| Compound | Symmetry | Functional | Result |
|---|---|---|---|
| Cu3Pt | Pmm2, No. 25 | PET-OMat-S (machine-learned potential) | volume 13.0 Å³/atom |
| Cr7Ga | I4/mmm, No. 139 | MACE-MPA-0 (machine-learned potential) | formation energy 0.03 eV/atom |